Computed values

- W(110), with half a layer of O in threefold hollows (2×1), reaction C4H9S* → C4H9* + S* at a full inhibitor layer of butanethiol (bound by BuSH → C4H9S* + ½ H2; 5.3 per nm²), 1.70 nm² cell: r²SCAN+rVV10 S–C separation at the saddle point for the bond that breaks 2.65 Å, lower bound for the imaginary normal-mode frequency of the first-order saddle point 115 cm^-1
- amorphous Al2O3 surface with 7.2 F atoms per nm², reaction HfCl4 → HfCl3* + Cl* at a full inhibitor layer of (dimethylamino)trimethylsilane (bound by SiMe3(NMe2) → SiMe3(NMe2)*; 0.9 per nm²), slab cell with a surface area of 1.11 nm²: optB88-vdW//r²SCAN+rVV10 (remark: not checked against measurements; from a constrained structure, not a true saddle; one patch of a glass that a learned potential made; the slab has a lower form) E_TS relative to the separated reactants -0.76 eV, E_TS − E_IS, with the adsorbed state as initial state (IS) 0.66 eV, E_TS(inhibited) − E_TS(uninhibited), each at its best site 0.45 eV
- amorphous SiO2 with 4.1 OH per 100 Å² of surface, HfCl4 adsorbed on a full inhibitor layer of phenol (bound by phenol + OH* → C6H5O* + H2O; 4.1 per nm²), less one molecule per cell,, 1.45 nm² periodic slab, gas held at 10 Pa: transition-state theory on rev-vdW-DF2//r²SCAN+rVV10 (remark: not checked against measurements; one patch of a glass that a learned potential made; the slab has a lower form; with estimated vibrations) log10 of the equilibrium fractional coverage of the molecular (non-dissociated) precursor state at 250 °C, ignoring its reactions -8.4
- clean (100)-oriented TiN surface, reaction MoCl5 → MoCl4* + Cl* at a full inhibitor layer of CF3C2H4SH (bound by CF3C2H4SH → C3H4SF3* + ½ H2; 5.6 per nm²), less one molecule per cell,, slab cell with a surface area of 1.78 nm²: rev-vdW-DF2//r²SCAN+rVV10 (remark: not checked against measurements; a product has no bond to the surface, and might desorb) reaction energy from the separated reactants to the adsorbed products -0.63 eV